BiSb3Se6 (P2_1/m) | HSE06 | shortest distance between two atoms 2.556 Å
Fe6Al2B (P-62m), neutral Fe vacancy (14-fold site), 27-atom cell, from the pure elements | r2SCAN+rVV10 (remark: doubtful: it includes the strain energy of another functional's geometry) | formation energy 2.13 eV
In3SbSe2 (I4/mmm), neutral In-on-Sb antisite, 30 atoms/cell | LDA | density of states within about 0.4 eV of the Fermi level 0.330 states/eV per atom
Ga6N5P (R3), neutral vacancy on the N sublattice (site 1 of 3), pure-element reservoirs, 24-atom supercell | r2SCAN+D4 (remark: doubtful: it includes the strain energy of another functional's geometry) | formation energy 3.41 eV
Sc5RuPd4 (P4/mmm), (110) facet, 9.1 Å thick film | BEEF-vdW (remark: doubtful: it includes the strain energy of another functional's geometry) | surface energy 1.36 J/m2
Ba2WO3F4 (Cc) | r2SCANh | calculated widest gap near the Fermi level 5.136 eV | calculated gap between filled and empty levels 5.136 eV
Co2NiAl4 (R3m), (11-20) facet, 4.1 Å thick film | r²SCAN (remark: doubtful) | spin polarisation near the Fermi level 7.06 %
Nb8In (I4/mmm) | r2SCAN+rVV10 | density of states within about 0.2 eV of the Fermi level 0.976 states/eV per atom
ThRh2B2C (I4/mmm) | r2SCAN+SOC | density of states within about 0.2 eV of the Fermi level 0.177 states/eV per atom
SnSi2Ge3 (C2/m) | HSEsol | calculated band gap 0.43 eV
wurtz-stannite Cu2CdSiS4, Te incorporated on the S sublattice (site 2 of 3), sublattice concentration 1/16 | PBEsol | substitution energy 1.33 eV
HfSiGe5C7 (Cm) | r²SCAN | density 6.324 g/cm³ | mean distance to the nearest neighbour 1.962 Å | lattice constant a 23.56 Å | lattice constant b 3.248 Å | lattice constant c 4.574 Å | β of the conventional cell 101.2 °
Ba3Lu2O6 (I4/mmm), (101) facet, 12.6 Å thick film | HISS+SOC (remark: doubtful: it includes the strain energy of another functional's geometry) | surface energy 0.71 J/m2
Ti3AlC (R-3m), W incorporated on the Al sublattice, sublattice concentration 1/7 | r²SCAN | density of states within about 0.4 eV of the Fermi level 0.564 states/eV per atom
RbAlSbH (R3m), (11-20) facet, 13.1 Å thick film | r2SCAN+SOC | electron affinity 2.43 eV
Fe5GaP (P4/mmm) | PBEsol+DMFT | largest lasting moment of a d shell in the paramagnet 2.042 μB | largest instantaneous moment of a d shell 2.434 μB